Simulation summary

Crystal	Space group	Case	experiment	Theory	Remark	Result
TaNbO5	P2/m	-	-	GGA-PBE	-	volume 17.8 Å³/atom
sodium niobate	R3c, rhombohedral	(11-20) surface, t_film = 8.2 Å	-	r²SCAN	-	ionization potential 7.49 eV
CdZn5O6	P3m1, trigonal	-	-	SevenNet-0 (machine-learned potential)	-	volume 13.1 Å³/atom
SnPtS3Se	Ima2	neutral S-on-Pt antisite, 24-atom cell, from the pure elements	-	PET-OMat-S (machine-learned potential)	-	formation energy 2.87 eV
ZrNCl	R-3m	neutral Zr interstitial, 24-atom cell	-	PBE+D3(BJ)	doubtful: the moment doesn't fit the electron count, so bands are partly filled on this k-mesh	net spin moment of the cell 2.222 μB; largest spin moment on one atom 1.029 μB
CaZn2Sb2	P-3m1	-	-	r²SCAN	doubtful: it includes the strain energy of another functional's geometry	formation energy -0.56 eV/atom
ordered VCoSn0.5Si0.5	P-4m2, tetragonal	-	-	GGA-PBE	doubtful	static dielectric constant 48.8
hcp hafnium	-	(11-20) surface, t_film = 9.6 Å	-	PET-OMat-S (machine-learned potential)	-	surface energy 1.84 J/m2
Ir2P	-	(111) film, about 10 Å thick, with Co for the outermost Ir	-	r²SCAN	doubtful	work function 3.75 eV
NbW	Cmmm, orthorhombic	(010) surface, t_film = 20.5 Å	-	GGA-PBE	-	surface energy 2.65 J/m2
Ta3S5Te	Cm, monoclinic	-	-	optB88-vdW	-	density of states within about 0.2 eV of the Fermi level 0.342 states/eV per atom
X1-lanthanum oxyorthosilicate	-	In(Si) defect, substituted fraction x = 1/4	La2SiO5 (P21/c): optical gap = 4.94 eV (undoped, indirect-allowed Tauc plot, diffuse reflectance)	GGA-PBEsol	-	calculated widest gap near the Fermi level 3.607 eV; calculated gap between filled and empty levels 0.000 eV
Fe8CN	Fm-3m	Ni substituting for Fe (14-fold site), 12.5% Ni	-	GGA-PBE	-	lattice constant a 7.553 Å; mean distance from the doped site to its 2 nearest neighbours 1.868 Å; change in volume per atom -0.916 %
TiTaSiGe	Cm, monoclinic	(010) surface, t_film = 3.6 Å	-	GGA-PBE	-	mean distance to the nearest neighbour 2.570 Å; distance between the film's outermost nuclei 2.173 Å; shortest distance between two atoms 2.555 Å
Ti2InN3	P-3m1, trigonal	S(N) defect (next to 3 In and 3 Ti), substituted fraction x = 1/12	-	GGA-PBE	-	density of states within about 0.4 eV of the Fermi level 0.287 states/eV per atom
Nb2Mo3	C2/m	(100) surface, 13.0 Å film	-	LDA	-	work function 4.31 eV
carbon	-	N(C) defect in a sheet, substituted fraction x = 1/32	-	GGA-PBEsol	doubtful: the result may have an error that comes from the set-up or the analysis	largest spin moment on one atom 0.029 μB
Ga5N2Sb3	C2, monoclinic	-	-	GGA-PBEsol	-	density 6.189 g/cm³; mean distance to the nearest neighbour 2.182 Å; lattice constant a 11.84 Å; lattice constant b 5.423 Å; lattice constant c 8.474 Å; β of the conventional cell 133.0 °
SnGe2SeTe2	P3m1, trigonal	(11-20) surface, t_film = 6.3 Å	-	GGA-PBEsol	-	ionization potential 5.00 eV
Re3Ir	I4/mmm, tetragonal	(100) surface, t_film = 3.9 Å	-	r2SCAN+rVV10	-	work function 4.83 eV
chalcopyrite copper indium diselenide	I-42d, tetragonal	Hg(In) defect, substituted fraction x = 1/8	-	r²SCAN	-	calculated gap between filled and empty levels 0.000 eV
ordered PbSn0.5Si0.5O3	R-3, rhombohedral	-	-	GGA-PBEsol	-	formation energy -1.69 eV/atom
InGaSe2	R3m	sheet, 1 layer	-	PBE+D3(BJ)	doubtful	ionization potential 5.84 eV
dinickel silicide	Pnma, orthorhombic	(001) surface, t_film = 14.0 Å	-	PET-OMat-S (machine-learned potential)	-	surface energy 2.12 J/m2
half-Heusler ScAuSn	-	neutral Sn(Au) defect, cell size N_atoms = 24	-	GGA-PBEsol	doubtful: the moment doesn't fit the electron count, so bands are partly filled on this k-mesh	net spin moment of the cell 0.750 μB; largest spin moment on one atom 0.057 μB
Sr3SnHfTiO9	Amm2, orthorhombic	-	-	GGA-PBE	doubtful: it includes the strain energy of another functional's geometry	formation energy -2.87 eV/atom
Ga6P3Sb2As	C2	(100) surface, 18.4 Å film	-	PBE+D3(BJ)	-	ionization potential 4.72 eV
CrCS	Pmn2_1, orthorhombic	(100) surface, t_film = 7.2 Å	-	LDA	doubtful: the cell's symmetry or starting geometry may have kept it from a lower structure	surface energy 1.31 J/m2
rhombohedral bismuth	R-3m, rhombohedral	(11-20) surface, t_film = 13.8 Å	Bi (phase not stated): mean surface energy = 0.55 J/m² (523 K)	r2SCAN+D3(BJ)-ATM	-	surface energy 0.55 J/m2
ordered WAsI0.5Br0.5	Pm, monoclinic	-	-	rev-vdW-DF2	-	density of states within about 0.4 eV of the Fermi level 0.514 states/eV per atom; energy of mixing from WAsI and WAsBr in the Pm structure 13.93 meV/atom
B4PN3	Cm, monoclinic	-	-	GFN1-xTB (tight binding)	-	Vickers hardness (empirical estimate) 35.35 GPa; longitudinal speed of sound in a polycrystal 13.58 km/s; transverse speed of sound in a polycrystal 8.489 km/s; elastic Debye temperature 1427 K
SrAgSF	P4/nmm, tetragonal	(100) surface, t_film = 8.1 Å	-	rSCAN	-	electron affinity 2.79 eV